We ran r2SCAN+rVV10 on a surface Al atom (bonded to H and 3 O; 0.3 Å above the adsorbate-free surface's top heavy atom) beside intact adsorbed trisilylamine on clean α-Al2O3(0001) slab (coverage 0.73 per nm²) (remark: at best metastable, as a reacted form is lower) and found that its bond length Al-H is 1.70 Å, its shortest bond length Al-O is 1.72 Å and its longest bond length Al-O is 1.73 Å.